Simulation summary

Q: What does Boltzmann equation in r²SCAN+rVV10 give for Si2Se (Cmcm) (remark: without scattering by electrons)?
A: The max/min LTC anisotropy at 300 K (DFT-r2SCAN + BTE) is 15.51, the lattice thermal conductivity along the least conductive direction at 300 K (dispersion-corrected r2SCAN) is 2.06 W m-1 K-1 and the mean κ$_{lat}$ at T = 300 K obtained by solving the phonon Boltzmann equation with r2SCAN force constants is 20.30 W m-1 K-1.

Q: What does Boltzmann equation in r²SCAN give for tetragonal SrGeN (P4/nmm, No. 129) (remark: without scattering by electrons; metallic, and in good metals electrons carry most of the heat; the lattice part leaves out scattering by electrons, so may be too high)?
A: The max/min LTC anisotropy at 300 K (DFT-r2SCAN + BTE) is 1.11, the lowest directional κ$_{L}$ at 300 K (r2SCAN) is 3.90 W m-1 K-1 and the mean κ$_{lat}$ at T = 300 K obtained by solving the phonon Boltzmann equation with r2SCAN force constants is 4.05 W m-1 K-1.

Task: estimate the Boltzmann equation in r²SCAN+rVV10 result for cubic CdPo (cadmium polonide) (F-43m, No. 216) (remark: without scattering by electrons).
Answer: max/min LTC anisotropy at 300 K (DFT-r2SCAN + BTE) 1.00, lattice thermal conductivity along the least conductive direction at 300 K (BTE, r2SCAN) 2.46 W m-1 K-1 and mean κ$_{lat}$ at T = 300 K obtained by solving the phonon Boltzmann equation with r2SCAN force constants 2.46 W m-1 K-1

Task: estimate the Boltzmann equation in r²SCAN result for monoclinic CaRuO$_{4}$ (P2/c, No. 13) (remark: without scattering by spins).
Answer: max/min LTC anisotropy at 300 K (DFT-r2SCAN + BTE) 1.59, lattice thermal conductivity along the least conductive direction at 300 K (BTE, r2SCAN) 2.95 W m-1 K-1, mean κ$_{lat}$ at T = 300 K obtained by solving the phonon Boltzmann equation with r2SCAN force constants 3.74 W m-1 K-1 and r²SCAN κ$_{l}$,avg at T = 300 K and grain size d = 50 nm 2.7 W m-1 K-1

Q: What does Boltzmann equation in r²SCAN give for tetragonal MgCdSn$_{2}$As$_{4}$ (I-4, No. 82)?
A: The max/min LTC anisotropy at 300 K (DFT-r2SCAN + BTE) is 1.03, the lattice thermal conductivity along the least conductive direction at 300 K (BTE, r2SCAN) is 8.23 W m-1 K-1, the average frequency-normalised phonon broadening at 300 K at the r2SCAN level is 0.9 % and the mean κ$_{lat}$ at T = 300 K obtained by solving the phonon Boltzmann equation with r2SCAN force constants is 8.40 W m-1 K-1.

Task: estimate the Boltzmann equation in r²SCAN result for Y4CuS3 (Cmmm) (remark: without scattering by electrons; metallic, and in good metals electrons carry most of the heat; the lattice part leaves out scattering by electrons, so may be too high).
Answer: max/min LTC anisotropy at 300 K (DFT-r2SCAN + BTE) 1.07, lattice thermal conductivity along the least conductive direction at 300 K (BTE, r2SCAN) 13.02 W m-1 K-1 and κ$_{l}$,avg at T = 300 K (r²SCAN) 13.4 W m-1 K-1

Q: What does Boltzmann equation in r²SCAN give for trigonal BaRuTeO$_{6}$ (P312, No. 149) (remark: without scattering by spins)?
A: The max/min LTC anisotropy at 300 K (DFT-r2SCAN + BTE) is 1.98, the lattice thermal conductivity along the least conductive direction at 300 K (BTE, r2SCAN) is 3.26 W m-1 K-1 and the κ$_{l}$,avg at T = 300 K (r²SCAN) is 5.38 W m-1 K-1.

Task: estimate the Boltzmann equation in r²SCAN result for Y4CuI5 (C2/m) (remark: without scattering by electrons; metallic, and in good metals electrons carry most of the heat; the lattice part leaves out scattering by electrons, so may be too high).
Answer: max/min LTC anisotropy at 300 K (DFT-r2SCAN + BTE) 3.45, lattice thermal conductivity along the least conductive direction at 300 K (BTE, r2SCAN) 0.57 W m-1 K-1 and κ$_{l}$,avg at T = 300 K (r²SCAN) 1.11 W m-1 K-1

Task: estimate the Boltzmann equation in r²SCAN+rVV10 result for defect chalcopyrite HgIn2Te4 (I-4).
Answer: max/min LTC anisotropy at 300 K (DFT-r2SCAN + BTE) 1.06, lattice thermal conductivity along the least conductive direction at 300 K (BTE, r2SCAN) 1.45 W m-1 K-1, mean relative phonon linewidth at 300 K (dispersion-corrected r2SCAN) 1.6 % and mean κ$_{lat}$ at T = 300 K obtained by solving the phonon Boltzmann equation with r2SCAN force constants 1.51 W m-1 K-1

Q: What does Boltzmann equation in r²SCAN give for tetragonal Al$_{2}$SiTe (I-42d, No. 122)?
A: The max/min LTC anisotropy at 300 K (DFT-r2SCAN + BTE) is 1.10, the lattice thermal conductivity along the least conductive direction at 300 K (BTE, r2SCAN) is 14.77 W m-1 K-1, the average frequency-normalised phonon broadening at 300 K at the r2SCAN level is 0.7 % and the mean κ$_{lat}$ at T = 300 K obtained by solving the phonon Boltzmann equation with r2SCAN force constants is 15.78 W m-1 K-1.

Q: What does Boltzmann equation in r²SCAN+rVV10 give for cubic CuSc$_{2}$Se$_{4}$ (Fd-3m, No. 227) (remark: without scattering by electrons; metallic, and in good metals electrons carry most of the heat; the lattice part leaves out scattering by electrons, so may be too high)?
A: The max/min LTC anisotropy at 300 K (DFT-r2SCAN + BTE) is 1.00, the lattice thermal conductivity along the least conductive direction at 300 K (BTE, r2SCAN) is 5.55 W m-1 K-1 and the mean κ$_{lat}$ at T = 300 K obtained by solving the phonon Boltzmann equation with r2SCAN force constants is 5.55 W m-1 K-1.

Q: What does Boltzmann equation in r²SCAN give for cubic OsGe (P2$_{1}$3, No. 198)?
A: The max/min LTC anisotropy at 300 K (DFT-r2SCAN + BTE) is 1.00, the lattice thermal conductivity along the least conductive direction at 300 K (BTE, r2SCAN) is 9.07 W m-1 K-1, the average frequency-normalised phonon broadening at 300 K at the r2SCAN level is 0.7 % and the mean κ$_{lat}$ at T = 300 K obtained by solving the phonon Boltzmann equation with r2SCAN force constants is 9.07 W m-1 K-1.

Task: estimate the Boltzmann equation in r²SCAN+rVV10 result for tetragonal Ga$_{2}$BiAs (I-42d, No. 122) (remark: without scattering by electrons).
Answer: max/min LTC anisotropy at 300 K (DFT-r2SCAN + BTE) 1.10, lattice thermal conductivity along the least conductive direction at 300 K (BTE, r2SCAN) 10.38 W m-1 K-1 and mean κ$_{lat}$ at T = 300 K obtained by solving the phonon Boltzmann equation with r2SCAN force constants 11.07 W m-1 K-1

Task: estimate the Boltzmann equation in r²SCAN result for LiNb2O5 (Cmcm) (remark: without scattering by electrons).
Answer: max/min LTC anisotropy at 300 K (DFT-r2SCAN + BTE) 1.53, lowest directional κ$_{L}$ at 300 K (r2SCAN) 5.78 W m-1 K-1 and mean κ$_{lat}$ at T = 300 K obtained by solving the phonon Boltzmann equation with r2SCAN force constants 6.90 W m-1 K-1

Q: What does Boltzmann equation in r²SCAN give for tetragonal In$_{2}$SnSe (I-42d, No. 122) (remark: without scattering by electrons)?
A: The max/min LTC anisotropy at 300 K (DFT-r2SCAN + BTE) is 1.06, the lattice thermal conductivity along the least conductive direction at 300 K (BTE, r2SCAN) is 3.79 W m-1 K-1 and the mean κ$_{lat}$ at T = 300 K obtained by solving the phonon Boltzmann equation with r2SCAN force constants is 3.94 W m-1 K-1.

Q: What does Boltzmann equation in r²SCAN+rVV10 give for Ba2La3NdCu2O10 (Amm2, No. 38) (remark: without scattering by spins)?
A: The max/min LTC anisotropy at 300 K (DFT-r2SCAN + BTE) is 1.15, the lattice thermal conductivity along the least conductive direction at 300 K (BTE, r2SCAN) is 3.27 W m-1 K-1 and the mean κ$_{lat}$ at T = 300 K obtained by solving the phonon Boltzmann equation with r2SCAN force constants is 3.48 W m-1 K-1.

Task: estimate the Boltzmann equation in r²SCAN result for orthorhombic LaCrSe$_{3}$ (Pnma, No. 62) (remark: without scattering by spins).
Answer: max/min LTC anisotropy at 300 K (DFT-r2SCAN + BTE) 2.14, lattice thermal conductivity along the least conductive direction at 300 K (BTE, r2SCAN) 2.23 W m-1 K-1 and mean κ$_{lat}$ at T = 300 K obtained by solving the phonon Boltzmann equation with r2SCAN force constants 3.10 W m-1 K-1

Q: What does Boltzmann equation in r²SCAN+rVV10 give for HgZnSn2As4 (I-4) (remark: without scattering by electrons)?
A: The max/min LTC anisotropy at 300 K (DFT-r2SCAN + BTE) is 1.09, the lattice thermal conductivity along the least conductive direction at 300 K (BTE, r2SCAN) is 3.93 W m-1 K-1 and the average lattice thermal conductivity at 300 K (r2SCAN+rVV10) is 4.16 W m-1 K-1.

Q: What does Boltzmann equation in r²SCAN+rVV10 give for MgBeTe2 (I-42d)?
A: The max/min LTC anisotropy at 300 K (DFT-r2SCAN + BTE) is 1.13, the lattice thermal conductivity along the least conductive direction at 300 K (BTE, r2SCAN) is 14.19 W m-1 K-1, the mean relative phonon linewidth at 300 K (dispersion-corrected r2SCAN) is 0.5 % and the mean κ$_{lat}$ at T = 300 K obtained by solving the phonon Boltzmann equation with r2SCAN force constants is 15.38 W m-1 K-1.

Q: What does Boltzmann equation in r²SCAN give for stannite-type CFTSe (remark: without scattering by spins)?
A: The max/min LTC anisotropy at 300 K (DFT-r2SCAN + BTE) is 1.07, the lattice thermal conductivity along the least conductive direction at 300 K (BTE, r2SCAN) is 6.22 W m-1 K-1 and the mean κ$_{lat}$ at T = 300 K obtained by solving the phonon Boltzmann equation with r2SCAN force constants is 6.52 W m-1 K-1.

Task: estimate the Boltzmann equation in r²SCAN result for monoclinic Ca$_{5}$VO$_{6}$ (C2/m, No. 12) (remark: without scattering by spins).
Answer: max/min LTC anisotropy at 300 K (DFT-r2SCAN + BTE) 1.16, lowest directional κ$_{L}$ at 300 K (r2SCAN) 16.04 W m-1 K-1 and mean κ$_{lat}$ at T = 300 K obtained by solving the phonon Boltzmann equation with r2SCAN force constants 17.13 W m-1 K-1

Task: estimate the Boltzmann equation in r²SCAN+rVV10 result for In7GaP8 (F-43m).
Answer: max/min LTC anisotropy at 300 K (DFT-r2SCAN + BTE) 1.00, lattice thermal conductivity along the least conductive direction at 300 K (BTE, r2SCAN) 42.55 W m-1 K-1, mean relative phonon linewidth at 300 K (BTE, r2SCAN) 0.28 % and mean κ$_{lat}$ at T = 300 K obtained by solving the phonon Boltzmann equation with r2SCAN force constants 42.55 W m-1 K-1

Q: What does Boltzmann equation in r²SCAN give for triclinic BaSrGdBiO$_{6}$ (P-1, No. 2) (remark: without scattering by spins)?
A: The max/min LTC anisotropy at 300 K (DFT-r2SCAN + BTE) is 1.16, the lowest directional κ$_{L}$ at 300 K (r2SCAN) is 1.85 W m-1 K-1 and the mean κ$_{lat}$ at T = 300 K obtained by solving the phonon Boltzmann equation with r2SCAN force constants is 1.99 W m-1 K-1.

Task: estimate the Boltzmann equation in r²SCAN result for rhombohedral Sr$_{4}$RuO$_{6}$ (R-3c, No. 167) (remark: without scattering by spins).
Answer: max/min LTC anisotropy at 300 K (DFT-r2SCAN + BTE) 1.29, lattice thermal conductivity along the least conductive direction at 300 K (BTE, r2SCAN) 3.88 W m-1 K-1 and κ$_{l}$,avg at T = 300 K (r²SCAN) 4.26 W m-1 K-1